Computed values

Crystal	Symmetry	Case	Method	Remark	Result
NbS	P-6m2	-2% biaxial strain in the (10-10) plane	DFT-HSE06	-	density of states within about 0.2 eV of the Fermi energy 0.481 states/eV per atom; average electron speed at the Fermi level 6.981 10⁵ m/s; energy difference ΔE with respect to the unstrained lattice 13.91 meV per atom; direction-averaged in-plane stress σip (positive for tension) -8.190 GPa
Sr₂Cu₃Sn	#166	-	DFT-HSE06	-	density of states within about 0.2 eV of the Fermi energy 0.431 states/eV per atom
PtAu4	I4/m	-0.75% biaxial strain in the (100) plane	DFT-PBEsol	-	density of states within about 0.2 eV of the Fermi energy 0.326 states/eV per atom; energy difference ΔE with respect to the unstrained lattice 0.764 meV per atom; direction-averaged in-plane stress σip (positive for tension) -1.029 GPa
Ag3Al5	Cmm2	-	revTPSS	-	density of states within about 0.2 eV of the Fermi energy 0.365 states/eV per atom
Cu₂Co₂PtNi	#123	+1% biaxial strain in the (001) plane	DFT-PBEsol	-	density of states within about 0.2 eV of the Fermi energy 1.144 states/eV per atom; spin polarisation near the Fermi level -69.21 %; largest atomic spin magnetic moment 1.716 Bohr magnetons; energy difference ΔE with respect to the unstrained lattice 1.619 meV per atom; direction-averaged in-plane stress σip (positive for tension) 1.998 GPa
Pt₂Se₃Te	#156	at 2 GPa	r²SCAN+rVV10	-	density of states within about 0.2 eV of the Fermi energy 0.276 states/eV per atom
Ta₅Cr	#12	-	r²SCAN+rVV10	-	density of states within about 0.2 eV of the Fermi energy 1.131 states/eV per atom
In₂GaN₂As	#156	+4.5% shear strain between [1-100] and [11-20]	DFT-r2SCAN	-	density of states within about 0.2 eV of the Fermi energy 0.072 states/eV per atom; energy difference ΔE with respect to the unstrained lattice 5.734 meV per atom; shear stress τ 2.384 GPa
TaZrMn₄	#216	-	rev-vdW-DF2+SOC	-	density of states within about 0.2 eV of the Fermi energy 1.321 states/eV per atom; largest atomic spin magnetic moment 0.723 Bohr magnetons; maximum on-site orbital magnetic moment (absolute value) 0.004 Bohr magnetons
TaVRu₂	#123	on the lattice of ZrVRu2	DFT-HSE06	-	density of states within about 0.2 eV of the Fermi energy 0.444 states/eV per atom; spin polarisation near the Fermi level 68.49 %; largest atomic spin magnetic moment 1.881 Bohr magnetons
Nb7Cu	P4/mmm	on the lattice of Nb7Au	optB88-vdW	doubtful: the average over energy may be far from the value at the Fermi level itself, and can even change the other way	density of states within about 0.2 eV of the Fermi energy 1.097 states/eV per atom
Mg₂Cd₂S₃Te	#65	-	DFT-PBEsol	-	density of states within about 0.2 eV of the Fermi energy 0.097 states/eV per atom; GH 36.79 GPa; isotropic Young's modulus in the Voigt–Reuss–Hill (VRH) scheme 94.35 GPa; ν_VRH 0.282; polycrystalline P-wave velocity 4.935 km s⁻¹; transverse elastic wave velocity in the polycrystal 2.717 km s⁻¹